Simulation summary

DFT-HSE06 run on Zr4AlC2P (space group P-6m2, #187) finished: cell volume per atom = 16.4 Å3/atom
vdW-DF-cx run on Sr2CdBi2 (space group Cmc21, #36) finished: cell volume per atom = 34.1 Å3/atom
rigid-ion Morse (force field) run on MgZn2O3 (space group I-4m2, #119), ε_biax = -1.5% in the (110) plane finished: cell volume per atom = 11.7 Å3/atom
DFT-r2SCAN run on GaAl2N3 (space group Imm2, #44) finished: cell volume per atom = 10.7 Å3/atom
DFT-r2SCAN run on Sr2Sc3InO8 (space group Cm) finished: cell volume per atom = 12.8 Å3/atom
OFR2 run on LaPtZn (space group P-6m2, #187) finished: cell volume per atom = 21.9 Å3/atom
GAM run on Cu2CaGeTe4 (space group I-42m) finished: cell volume per atom = 33.2 Å3/atom
DFT-PBEsol run on MgGa2SeSTe2 (space group P1) finished: cell volume per atom = 27.4 Å3/atom
DFT-r2SCAN run on HfZr2NbN4 (space group Pmm2) finished: cell volume per atom = 11.6 Å3/atom
r2SCAN+D3(BJ) run on NaAlTe2 (space group R-3m) finished: cell volume per atom = 26.4 Å3/atom
GFN1-xTB (tight binding) run on HfTi3C2N2 (space group I4/mmm, #139) finished: cell volume per atom = 10.1 Å3/atom
MS-PBEl run on BaFe2PAs (space group I4mm, #107) finished: cell volume per atom = 18.6 Å3/atom